When an O atom (bonded to 1 In, 2 Ga and 1 Zn; 3.55 Å from the defect) at interstitial H (charge -1; as a hydroxyl; nearest metals Zn at 2.3 Å, Ga at 2.3 Å, In at 2.6 Å, Ga at 2.7 Å and Ga at 3.2 Å) in amorphous InGaZnO4 is calculated with HSE06 on r2SCAN geometries (remark: such values missed their lab check; a learned potential made the glass; it may ionize in a larger cell; metals trap two of the electrons, and in HSE06 such forms are almost never as stable as charge +1; includes a lasting rearrangement of the glass; the sign means little, as η is near 1), the ¹⁷O NMR quadrupolar coupling parameter C_Q is 3.34 MHz.